Computed values

crystal	space group	system	functional	remark	result
BiInSb4Se6Te3	-	two-dimensional (2D) nanosheet	GGA-PBE	-	hole effective mass (harmonic mean over directions) 0.547 mₑ
CuAgBr2	R3m, No. 160	under uniaxial strain of +2.25% in the [0001] direction, other dimensions fixed	GGA-PBE	-	hole effective mass (harmonic mean over directions) 0.518 mₑ; strain energy 2.308 meV per atom; uniaxial normal stress (compression negative) 1.288 GPa
NbTaK2O6	P4mm, No. 99	-2% biaxial strain parallel to (001)	r²SCAN	doubtful	hole effective mass (harmonic mean over directions) 1.488 mₑ
InTl2I3	Cmmm, No. 65	1.5 GPa	GGA-PBEsol	-	hole effective mass (harmonic mean over directions) 0.273 mₑ
ordered MoSe1.25S0.75	Cm, No. 8	-1% uniaxial deformation along [010]	LDA	-	hole effective mass (harmonic mean over directions) 0.924 mₑ; strain energy 1.152 meV per atom; uniaxial normal stress (compression negative) -2.004 GPa
PtSe2	-	sheet	GGA-PBE	doubtful	hole effective mass (harmonic mean over directions) 8.098 mₑ
MnMgTe2	Cm, No. 8	-	GGA-PBEsol	doubtful	hole effective mass (harmonic mean over directions) 0.678 mₑ
ordered Mg0.75Zn0.25O	Cmmm, No. 65	-2.4% uniaxial deformation along [010]	WC	doubtful	hole effective mass (harmonic mean over directions) 1.291 mₑ
BPO4	I222	+3% uniaxial strain along [100]	LDA	-	hole effective mass (harmonic mean over directions) 3.175 mₑ
Sn2KCsCl6	P4/mmm, No. 123	-	GGA-PBEsol	-	hole effective mass (harmonic mean over directions) 0.059 mₑ
Zn3Cd3STe5	Cm, No. 8	-0.5% biaxial strain parallel to (001)	GGA-PBEsol	-	hole effective mass (harmonic mean over directions) 0.186 mₑ; strain energy 0.520 meV per atom; average of the two in-plane principal stresses (tension taken as positive) -0.453 GPa
Nb2TaPO10	Pm, No. 6	-	r²SCAN	doubtful	hole effective mass (harmonic mean over directions) 6.897 mₑ
ordered Ga0.5Al0.5P	P3m1, No. 156	+1.2% biaxial strain parallel to (11-20)	GGA-PBE	-	hole effective mass (harmonic mean over directions) 0.297 mₑ; strain energy 3.055 meV per atom; average of the two in-plane principal stresses (tension taken as positive) 2.017 GPa
MoSSe	-	sheet, +0.8% uniaxial strain in its plane, at right angles to a shortest lattice vector	GFN1-xTB (tight binding)	-	hole effective mass (harmonic mean over directions) 1.410 mₑ; strain energy 0.478 meV per atom; in-plane uniaxial stress (+ tensile, − compressive) 0.591 N/m
Ga3InSe3S	P3m1, No. 156	1.5 GPa	GLLB-SC	-	hole effective mass (harmonic mean over directions) 0.292 mₑ
ZrSnPt2S8	C2/m	-	GGA-PBEsol	-	hole effective mass (harmonic mean over directions) 0.876 mₑ